First-principles data

At the DFT-HSE06 level, HfO2:Fe (18.8 cat%) in the monoclinic P21/c phase with compensating V_O on 4.69% of sites (zero stress, one Hf26Fe6O61 special quasirandom structure (SQS)) (remark: an electronic state is unsure) shows an average clamped static dielectric constant of 17.3, a lowest principal static κ at fixed strain of 15.3, an intermediate principal component of the static permittivity tensor (clamped) of 18.1 and a maximum principal value of the clamped static dielectric tensor (constant strain) of 18.4.
At the r2SCAN+rVV10 level, the reaction Hf(NMe2)4 → C8H23HfN4* + H* (by C-H scission; Hf(NMe2)4 = tetrakis(dimethylamido)hafnium) at a full inhibitor layer of trichloro(propyl)silane (bound by Si(nPr)Cl3 → SiC3H7Cl* + 2 Cl*; 1.3 per nm²) on bare Ru(0001) (1.57 nm² cell) (remark: not checked against measurements) shows an E_TS − E(separated reactants) of -1.40 eV, an activation barrier from the adsorbed state of 0.43 eV, a transition-state energy difference between the inhibited and uninhibited surfaces (inhibited − uninhibited, each at its best site) of 2.18 eV and an energy change of reaction from isolated reactants to adsorbed products of -2.25 eV.
At the DFT-r2SCAN level, cation-codoped polar orthorhombic HfO2 containing Lu (12.5% of cation sites) and Nb (12.5% of cation sites) (zero pressure, single Hf24Lu4Nb4O64 SQS realization, uniform (no nucleation or domain walls) switching through the tetragonal phase) (remark: not checked against measurements) shows a polarization reversal barrier of 57.4 meV per formula unit, a reaction energy of polarization switching, E_final − E_initial, without dopant rearrangement of -2.0 meV per formula unit and a spontaneous polarization P_s (half the switched charge along c) of 52.2 μC cm⁻².
According to HSE06-D3(BJ)//r2SCAN+rVV10, Mo(C6H6)2 adsorbed on a full inhibitor layer of bis(dimethylamino)dimethylsilane (bound by SiMe2(NMe2)2 + H* → SiC4H12N* + C2H7N; 1.8 per nm²), less one molecule per cell, on non-crystalline Al2O3 with 7.2 surface OH groups per square nanometer (cell footprint 1.11 nm²) (remark: not checked against measurements; a structure isn't fully relaxed; one patch of a glass that a learned potential made; the slab has a lower form) has a non-dissociative adsorption energy (negative if bound) of -1.15 eV.
According to HISS, F_O in amorphous In-Zn oxide (In:Zn = 1:3) (site: O, original coordination: 2 Zn (1.92, 2.15 Å) + 2 In (2.17, 2.43 Å), Fermi level: CBM, reference states: ½F2 and ½O2) (remark: a learned potential made the glass; not checked against measurements; one site in one model) has a formation energy of the defect in the +1 charge state of -1.01 eV.
According to ωB97M-V/SMD//B3LYP-D4, aq. ClO⁻ oxidation of Si(GeH3)(OH)2-GeH3 (Si-Ge bond, cluster model for SiGe) (stepwise oxidation mechanism, 3 additional explicit waters, etchant concentration 1 mol/L) (remark: this method missed its lab check; the vibrations don't confirm a saddle) has a G(TS1) − G(separated reactants) for Si–O formation at 25 °C of 39.1 kJ mol⁻¹.
At the HSE06 on r2SCAN geometries level, an O atom (bonded to 1 Ga and 3 Zn; 3.92 Å from the defect) at interstitial H (charge -1; as H on metal; nearest metals Ga at 1.7 Å, In at 2.3 Å, Ga at 2.5 Å, Ga at 2.6 Å and Zn at 3.1 Å) in amorphous phase of InGaZnO4 (270 K/ps quench) (remark: such values missed their lab check; a learned potential made the glass; usually not the lowest form at this charge) shows a ¹⁷O QCC (C_Q) of -2.98 MHz.
According to PBEsol + Boltzmann transport with a constant relaxation time, YCI (space group C2/m) (r2SCAN structure, axes b < a < c) (remark: the same calculation in r2SCAN missed its lab check on Hall coefficients for a constant mean free path; without dispersion, so weakly bound layers or chains may lie too far apart; so anisotropic that a polycrystal's value can lie far from the mean; numerically unsure, as it hardly conducts in one direction) has an orientationally averaged weak-field ordinary Hall coefficient at 295 K of 15.4 ×10⁻¹⁰ m³/C.
At the DFT-r2SCAN level, zinc blende AlN with Sc on 20.8% of the cation sites (stress-free, one quasi-random Al38Sc10N48 cell) shows an a-axis lattice constant of 4.475 Å.
According to r2SCAN-D4//ωB97X-D3(BJ), the PtCl⁻ + Cl dissociation channel of electron attachment to an isolated PtCl2 molecule (remark: not checked against measurements) has a reaction threshold energy from thermochemistry at 0 K of 1.77 eV.
At the r2SCAN-D4//ωB97X-D3(BJ) level, the gas-phase dissociative ionization e⁻ + triaz → CH3CHNNNCH(CH3)2⁺ + CH3 + 2 e⁻ (parent molecule: the neutral radical of the 1,3-diisopropyltriazenido ligand) (remark: not checked against measurements) shows a reaction threshold energy from thermochemistry at 0 K of 9.02 eV.
At the r2SCAN-D4/SMD//B3LYP-D4 with no outer waters level, the aqueous conversion of [Hf(C2H5NO2)(OH)2(H2O)3]²⁺ (distorted pentagonal bipyramidal, singlet, ligand bound by 2 carboxyl O, protonated at amine N) to [Hf(C2H5NO2)(OH)2(H2O)5]²⁺ (dodecahedral, singlet, ligand bound by 1 carboxyl O, protonated at amine N) (balanced by liquid water; ligand, in any protonation state: glycinate) (remark: not checked against measurements) shows a Gibbs energy change under standard-state conditions at 25 °C of 22.4 kJ mol⁻¹.